1. YInS2 in R-3m: r2SCAN formation energy -1.63 eV atom⁻¹
2. triclinic Li$_3$ScB$_2$O$_6$ in P1, no. 1: HSE06 formation energy -2.69 eV atom⁻¹
3. cubic intermetallic NbOs$_3$ in Pm$\bar{3}$m, no. 221: r2SCAN formation energy -0.09 eV atom⁻¹
4. cubic intermetallic TmHg$_2$Zn in Fm$\bar{3}$m, no. 225: PBEsol formation energy -0.38 eV atom⁻¹
5. cubic RbAs$_4$O$_6$Br in F$\bar{4}$3m, no. 216: r2SCAN+rVV10 formation energy -1.30 eV atom⁻¹
6. monoclinic Cs$_2$Ag$_3$I$_7$ (cesium silver iodide) in Pm, no. 6: r2SCAN+rVV10 formation energy -0.71 eV atom⁻¹
7. tetragonal CsAuCl$_3$ (cesium gold chloride) in I4/mcm, no. 140: rev-vdW-DF2 formation energy -1.20 eV atom⁻¹
8. cubic Na$_3$SbTe$_3$ in P2$_1$3, no. 198: r2SCAN+rVV10 formation energy -0.77 eV atom⁻¹
9. monoclinic CeLi$_2$IBr$_5$ in Cm, no. 8: r2SCAN+rVV10 formation energy -1.68 eV atom⁻¹
10. rhombohedral K$_3$LiI$_4$ (potassium lithium iodide) in R3m, no. 160: r2SCAN+rVV10 formation energy -1.58 eV atom⁻¹
11. SrScSiH in P-6m2: HSE06 formation energy -0.50 eV atom⁻¹
12. tetragonal intermetallic BaCa$_3$Hg$_4$ in P4/mmm, no. 123: r2SCAN formation energy -0.59 eV atom⁻¹